Simulation summary

According to r2SCAN shifted to the HSE06 gap, O7Ta2Zn2 in C2/c, #15 has a RI (589 nm, ⊥ bc plane) of 1.92, a c-axis refractive index at 589 nm of 1.94 and a refractive index along the b axis at 589 nm of 1.99.

At the r2SCAN shifted to the HSE06 gap level, As2GdK2O8Rb in P-3m1, #164 shows a n_o(589 nm) of 1.69 and a c-axis refractive index at 589 nm of 1.71.

According to r2SCAN shifted to the HSE06 gap+SOC, BeBi2Cs4 in R-3m, #166 has a n_o(589 nm) of 2.66 and a c-axis refractive index at 589 nm of 3.47.

At the r2SCAN+rVV10 shifted to the HSE06 gap level, C6H2F4 in P21/c shows a RI at 589 nm (28° from the c axis) of 1.43, a refractive index along the b axis at 589 nm of 1.82 and a refractive index for 589 nm light polarised at an angle of 44° to the a-axis of 1.85.